DFT results

Si: the Si(001) surface with 1 Sb, 1 Si and 3 H added, structure 8f0b01 by PBEsol => ΔE vs. initial structure -1.95 eV